YRhZn4 [F-43m], v_{Rh}^{0} defect, 24 atoms per supercell, pure elements as reference by DFT (PBEsol) -> formation energy 3.18 eV
Mg3Zn5Se4Te4 [Pm], v_{Te}^{0} defect (site 2 of 4), 32 atoms per supercell, pure elements as reference by PET-OMAD-S (machine-learned potential) -> formation energy 2.84 eV
NbCrN [P4/nmm], B_{i}^{0} defect, 24 atoms per supercell, pure elements as reference by hybrid DFT (HSE06) (remark: doubtful: it includes the strain energy of another functional's geometry) -> formation energy 1.60 eV
VSn3S6Se2 [Cm], Se_{Sn}^{0} defect (next to 4 S and 2 Se), 24 atoms per supercell, pure elements as reference by DFT (r2SCAN) -> formation energy 1.98 eV
YNiGa [Pnma], v_{Y}^{0} defect, 24 atoms per supercell, pure elements as reference by DFT-LDA (remark: doubtful: it includes the strain energy of another functional's geometry) -> formation energy 3.81 eV
Zr2Zn3 [P4/mbm], Zr_{i}^{0} defect, Zr-rich case, periodic cell with 30 atoms by DFT (PBEsol) -> formation energy 0.85 eV
Ge7Si4C [Cm], Si_{Ge}^{0} defect (site 5 of 7), 36 atoms per supercell, pure elements as reference by hybrid DFT (HSE06) (remark: doubtful: it includes the strain energy of another functional's geometry) -> formation energy -0.11 eV
CsSc3Cu2Te6 [C2/m], Sc_{Te}^{0} defect (next to 3 Cu and 2 Sc), 36 atoms per supercell, pure elements as reference by r²SCAN+rVV10 (remark: doubtful: it includes the strain energy of another functional's geometry) -> formation energy 3.47 eV
Y4Au3Zn [P4/mmm], v_{Zn}^{0} defect, 32 atoms per supercell, pure elements as reference by hybrid DFT (HSE06) (remark: doubtful: it includes the strain energy of another functional's geometry) -> formation energy 1.37 eV
Sr9In3O2 [P-3m1], In_{i}^{0} defect, 28 atoms per supercell, pure elements as reference by DFT (r2SCAN) -> formation energy 2.29 eV
MgZn3S2Te2 [P3m1], v_{Te}^{0} defect (site 2 of 4), 48 atoms per supercell, pure elements as reference by hybrid DFT (HSE06) (remark: doubtful: it includes the strain energy of another functional's geometry) -> formation energy 2.49 eV
W3MoSe6Te2 [Imm2], neutral Se vacancy (next to 3 W), 24-atom cell, from the pure elements by hybrid DFT (HSE06) (remark: doubtful: it includes the strain energy of another functional's geometry) -> formation energy 3.21 eV
AlNbO4 [P2/c], v_{O}^{0} defect (next to 2 Al and 1 Nb), 48 atoms per supercell, pure elements as reference by hybrid DFT (HSE06) (remark: doubtful: it includes the strain energy of another functional's geometry) -> formation energy 5.79 eV
HfZrTi2As2 [I4mm], Ti_{Zr}^{0} defect, 30 atoms per supercell, pure elements as reference by DFT (PBEsol) -> formation energy 0.60 eV
La3B4 [Immm], v_{B}^{0} defect (site 1 of 2), B-rich case, periodic cell with 35 atoms by DFT (r2SCAN) -> formation energy 1.90 eV
Sr2Cu2SSeF2 [P4mm], v_{F}^{0} defect, 32 atoms per supercell, pure elements as reference by DFT (PBEsol) -> formation energy 6.34 eV